Computed values

According to r²SCAN+rVV10, the flat-layered hexagonal phase of ZnO, with out-of-plane buckling not allowed (coherent with the wurtzite (0001) plane under +3% biaxial strain) (remark: not checked against measurements) has an energy relative to the wurtzite film of 108.8 meV per formula unit.